Within r2SCAN, Bi substituting for Hg in SrHgO2 (space group R-3m) (1 in 7) is found to have a total spin magnetic moment of the cell of 1 μB and a maximum site-projected spin moment of 0.271 μB.
Sb substituting for Zn in La2ZnCrO6 (space group R-3) (1 in 4) was studied in MVS, where its total spin magnetic moment of the cell equals 11 μB and its maximum site-projected spin moment equals 2.650 μB.